MgF₂(101)/GaF₃(112̄0) stack / r2SCAN+rVV10 / interface separation energy: 1.69 J/m² / minimum interfacial distance: 1.93 angstrom / interfacial dipole energy: -1.84 eV
Mo(100)/WN(101̄0) stack / r2SCAN+rVV10 / interface separation energy: 3.81 J/m² / minimum interfacial distance: 2.04 angstrom / Φ(Mo) − Φ(WN): -1.23 eV
KNbO₃(010)/LaTaO₄(100) stack / r2SCAN+rVV10 / interface separation energy: 1.09 J/m² / minimum interfacial distance: 2.49 angstrom / interfacial dipole energy: -0.0931 eV
ZnTe(111)B/GeSb₂Te₄(0001) stack / r2SCAN+rVV10 / interface separation energy: 0.370 J/m² / minimum interfacial distance: 2.69 angstrom / interfacial dipole energy: 1.33 eV
Ru₅Si₃(010)/InF₃(101̄4) stack / r2SCAN+rVV10 (remark: this method failed a lab check: work of separation) / interface separation energy: 1.79 J/m²
Fm-3m Ag(110) on Pm-3m NiAl(110) / r2SCAN+rVV10 / interface separation energy: 2.57 J/m² / minimum interfacial distance: 2.64 angstrom / Φ(Ag) − Φ(NiAl): -0.668 eV
MgI₂(011̄1)/MgSiAs₂(110) stack / r2SCAN+rVV10 / interface separation energy: 0.325 J/m² / minimum interfacial distance: 2.65 angstrom / interfacial dipole energy: 0.301 eV
Ba₅Sb₄(001)/BaHBr(001) stack / r2SCAN+rVV10 / interface separation energy: 0.325 J/m² / minimum interfacial distance: 3.28 angstrom / interfacial dipole energy: -0.393 eV
SrS(100)/cubic CdS(110) stack / r2SCAN+rVV10 / interface separation energy: 0.443 J/m² / minimum interfacial distance: 2.70 angstrom / interfacial dipole energy: -1.25 eV
MgB₄(100)/MoSe₂(0001) stack / r2SCAN+rVV10 / interface separation energy: 0.468 J/m² / minimum interfacial distance: 2.84 angstrom
WSi₂(001)/BaTe(100) stack / r2SCAN+rVV10 (remark: this method failed a lab check: work of separation) / interface separation energy: 0.891 J/m²
Nb(100)/WSi₂(001) stack / r2SCAN+rVV10 / interface separation energy: 5.07 J/m² / minimum interfacial distance: 2.70 angstrom / Φ(Nb) − Φ(WSi₂): -0.610 eV
F-43m ZnTe(110) on P-3m1 MgAl2C2(0001) / r2SCAN+rVV10 / interface separation energy: 0.547 J/m² / minimum interfacial distance: 2.10 angstrom / interfacial dipole energy: 1.05 eV
F-43m AgI(100) on P41212 TeO2(101) / r2SCAN+rVV10 / interface separation energy: 0.346 J/m² / minimum interfacial distance: 2.31 angstrom / interfacial dipole energy: 0.780 eV
Pnma SrHfO3(010) on Amm2 BaTiO3(100) / r2SCAN+rVV10 / interface separation energy: 3.10 J/m² / minimum interfacial distance: 1.92 angstrom / interfacial dipole energy: -2.79 eV
Ti₅Si₃(0001)/tetragonal HfO₂(101) stack / r2SCAN+rVV10 (remark: this method failed a lab check: work of separation) / interface separation energy: 2.03 J/m²